First-principles data

- the aqueous cleavage of the Si-N bond of Si(CH2SiH3)(OH)2-NHSiH3 (a cluster model of SiCN) by HF with H3O⁺, 3 further explicit waters, etchant at 1 mol/L, its parts already together, associative path: ωB97M-V/SMD//B3LYP-D4 (remark: this method missed its lab check; the change with temperature is unreliable; ωB97M-V's Si-N barriers are far below those from measured etch rates) activation free energy at 80 °C (largest rise from the reactants or any earlier minimum) 33.5 kJ/mol, log10 of the per-bond transition state theory rate in s⁻¹ at 80 °C with 1 M preformed etchant complex 7.9
- Si22C22O33H66 supercell representing low-k OSG (SiCOH) with one terminal methyl per Si, one CO molecule, closest guest–host pair O···H at 2.34 Å, in one cell's bottleneck centred 1.76 Å from the nearest atom of the glass without the guest: r²SCAN+rVV10 (remark: the glass is a bond-switching model) diffusion jump length λ 6.1 Å, greatest start-to-end displacement of an atom of the glass matrix in the activated hop 1.3 Å, single-hop migration barrier from the shallower site (coarser settings) 0.18 eV, hopping barrier for that one jump from its deeper minimum, using coarser settings 0.40 eV
- amorphous Si3N4 with 4.3 NH2 and 4.3 NH per 100 Å² of surface, Mo(CO)6 adsorbed on a full inhibitor layer of HCOOH (bound by HCOOH + NH2* → CHO2* + NH3; 4.3 per nm²), supercell area of 1.16 nm²: r²SCAN+rVV10 (remark: one patch of a glass that a learned potential made; the slab has a lower form) closest approach of the molecule's O to any inhibitor H atom 2.36 Å, z(Mo, precursor) − z(top heavy atom, undisturbed layer) 1.9 Å, adsorbate net charge from Bader analysis -0.01 e
- an isolated pair of neutral Se and Mo atoms, lowest electronic state found, the interaction energy over the bare nuclei's repulsion: scalar-relativistic r²SCAN (remark: not checked against measurements) screening function at an interatomic distance of 1.3 Å 0.00289, screening function at an interatomic distance of 1.4 Å 0.00195, screening function at an interatomic distance of 1.5 Å 0.00124, screening function at an interatomic distance of 1.6 Å 0.000734, screening function at an interatomic distance of 1.8 Å 0.000102, screening function at an interatomic distance of 2 Å -0.000214